First-principles data

Compound, System, Theory, Remark, Result
HCO* → CH* + O* on Mo(111), -, harmonic transition-state theory on rev-vdW-DF2, this method missed its lab check on barriers, "log₁₀ of the forward rate constant kf (s⁻¹) at 200 °C 8.6; log₁₀ of the forward rate constant kf (s⁻¹) at 300 °C 9.4; log₁₀ of the forward rate constant kf (s⁻¹) at 400 °C 9.9; log₁₀(k_−1/s⁻¹), reverse step, per site with θ = 1 for each reacting adsorbate, T = 300 °C -3.9"
CCHC(C)CHCCHC* fragmentation step giving CCHC(C)CHC* + CHC* on an Ru(10-11) slab, -, harmonic transition-state theory on optB88-vdW//rev-vdW-DF2, the same calculation in rev-vdW-DF2 missed its lab check on barriers, "log₁₀ of the forward rate constant kf (s⁻¹) at 200 °C 3.3; log₁₀ of the forward rate constant kf (s⁻¹) at 300 °C 5.1; log₁₀ of the forward rate constant kf (s⁻¹) at 400 °C 6.4; log₁₀(k_−1/s⁻¹), reverse step, per site with θ = 1 for each reacting adsorbate, T = 300 °C 3.3"
RhH(CO)2 + H → Rh(CO)2 + H2 reaction with all species adsorbed on Rh(111), -, harmonic transition-state theory on rev-vdW-DF2, "this method missed its lab check on barriers; the barrier may be too low, as DFT didn't follow the whole path", "common logarithm of the rate constant of the forward reaction in s⁻¹ per site, at 200 °C and unit coverages 3.4; common logarithm of the rate constant of the forward reaction in s⁻¹ per site, at 300 °C and unit coverages 5.6; common logarithm of the rate constant of the forward reaction in s⁻¹ per site, at 400 °C and unit coverages 7.1; log₁₀(k_−1/s⁻¹), reverse step, per site with θ = 1 for each reacting adsorbate, T = 300 °C 8.5"
the reaction Ir(EtCp)(chd)* → Ir(cyclo[C(CHCH3)CHCHCHCH])(chd)* + H* on Ir(111) precovered with 1.2 (EtCp) per nm², "1.61 nm² cell, chd: 1,3-cyclohexadiene", harmonic transition-state theory on RPBE//rev-vdW-DF2, "may be too fast, as any rise to the separated fragments isn't counted; the reactant is unbound in this method, so this means little", log₁₀ of the forward rate constant kf (s⁻¹) at 200 °C 4.8; log₁₀ of the forward rate constant kf (s⁻¹) at 300 °C 6.3; log₁₀ of the forward rate constant kf (s⁻¹) at 400 °C 7.3